Hf19Os25Ga11 (space group I4, no. 79) | r2SCAN | modulus of rigidity 130 GPa | tensile modulus 328 GPa
CsK2SnBS5 (space group P-1, no. 2) | r²SCAN+rVV10 | modulus of rigidity 8 GPa | tensile modulus 20 GPa
Hf5W2C6O2 (space group R-3m, no. 166) | r2SCAN | modulus of rigidity 121 GPa | tensile modulus 284 GPa
RbNaSm2O4 (space group P63/mmc, no. 194) | r2SCAN | modulus of rigidity 46 GPa | tensile modulus 117 GPa